Computed values

PBE0-D3(BJ) run on the gas-phase reaction TiEtCl3 → TiEtCl2 + Cl finished: Ti-Cl distance to the leaving ligand in the reactant = 2.183 Å, total Wiberg-Mayer bond order to the leaving ligand = 1.01, relaxed force constant of the bond that breaks = 246 N/m, Bader charge on the leaving ligand in the reactant = -0.57 e, electronic dissociation energy to unrelaxed fragments = 447 kJ/mol
PBE0-D3(BJ) run on gas-phase reaction Ti(C5Me5)Cl3 → Ti(C5Me5)Cl2 + Cl finished: Ti-Cl distance to the leaving ligand in the reactant = 2.226 Å, total Wiberg-Mayer bond order to the leaving ligand = 0.92, relaxed force constant of the bond that breaks = 206 N/m, Bader charge on the leaving ligand in the reactant = -0.59 e, electronic dissociation energy to unrelaxed fragments = 414 kJ/mol
PBE0-D3(BJ) run on gas-phase reaction TiCl(NMe2)3 → Ti(NMe2)3 + Cl finished: Ti-Cl distance to the leaving ligand in the reactant = 2.274 Å, total Wiberg-Mayer bond order to the leaving ligand = 0.74, relaxed force constant of the bond that breaks = 185 N/m, Bader charge on the leaving ligand in the reactant = -0.70 e, electronic dissociation energy to unrelaxed fragments = 514 kJ/mol